{"compound": "FeI3Rb", "space_group": "P6_3/mmc", "system": "spins 90° spiral", "method": "DFT-HSE06", "highest spin magnetic moment among all atomic sites [Bohr magnetons]": 3.557}
{"compound": "Fe5Co3NiPd", "space_group": "Cm", "method": "DFT-r2SCAN", "net magnetic moment μ [μB/atom]": 2.12}